{"formula": "SrLaPt2P2", "sg": "P-3m1, No. 164", "case": "+1% isotropic strain within the (0001) plane", "xc": "PET-OMat-S (machine-learned potential)", "E(ε) − E(0) [meV per atom]": 2.768, "mean biaxial stress (tension positive) [GPa]": 1.980}